Crystal & Case & Method & Remark & ICOHP_avg,before of retained Ga–N back bonds for surface Ga that ends up bonded to 1 added Cl [eV] & Final-state average ICOHP of the unbroken back bonds to N of surface Ga atoms having 1 added Cl neighbors [eV] \\
\hline
GaN(10-10) whose top Ga and N atoms carry one NH2 and one H respectively, after adsorbing 6.1 HCl per nm² & in-plane supercell area: 0.99 nm2 & r2SCAN+rVV10 & from a provisional projection & -5.46 & -5.55 \\